compound	space group	case	theory	remark	phonon thermal conductivity at 300 K with mean free paths limited to 20 nm by boundary scattering [W/(m·K)]	phonon thermal conductivity at 300 K with mean free paths limited to 100 nm by boundary scattering [W/(m·K)]	phonon thermal conductivity at 300 K with mean free paths limited to 1000 nm by boundary scattering [W/(m·K)]
4H-silicon carbide	P6_3mc	Sb substituting for C, 4H polytype, C(h) site, neutral charge state, 1 unpaired electron, defect concentration 1×10²⁰ cm⁻³, directionally averaged	r2SCAN + T-matrix and Boltzmann transport	this method missed its lab check; leaves out scattering by the defect's spin or reorientation	24.0	48.8	77.0